Calculated properties

Q: What does LAK give for cubic Laves phase ZrMo2?
A: The mean density of states in a window of roughly ±0.4 eV centred on EF is 0.544 states/eV per atom.

Task: estimate the DFT-LDA result for Al on the Ge site in Ge2SiN4 (I-42d) (25% Al) (remark: doubtful: the moment doesn't fit the electron count, so bands are partly filled on this k-mesh).
Answer: net spin magnetisation per cell 0.604 Bohr magnetons and largest local spin magnetic moment μ_spin 0.032 Bohr magnetons

Task: estimate the vdW-DF3-opt2 result for a neutral missing Te atom (site 1 of 6) in Hg7SeTe6 (Cm) (42-atom cell, from the pure elements) (remark: doubtful: it includes the strain energy of another functional's geometry).
Answer: energy of formation 1.35 eV

Task: estimate the SevenNet-l3i5 (machine-learned potential) result for Cs6TeSO8F2 (F-43m).
Answer: mean atomic volume 25.8 Å³ per atom